BaSrRhH5 in Imm2; r2SCANh (remark: doubtful: it includes the strain energy of another functional's geometry); energy of mixing from Sr2RhH5 and Ba2RhH5 in the I4mm structure: 12.57 meV/atom